transition-state theory on r2SCAN+rVV10 (no better than guessing on published processes) gives the initial uptake of HfCl4 after the inhibitor acetylacetone (enol) (100 Pa; a layer with a one-molecule gap in each cell wherever it stays) on bare Cu(111) versus β-Si3N4(0001) with 6.0 OH and 6.0 NH per nm² (precursor at 10 Pa) (remark: this method missed its lab check on sticking probabilities; first steps on ideal surfaces, not a film's selectivity; the slab has a lower form; this approach missed its lab check on selectivity; uptake on Cu(111) may be too high; uptake on hydroxylated Si3N4 may be too low) a log10 of the uptake rate on Cu(111) over that on hydroxylated Si3N4 at 350 °C of 6.2.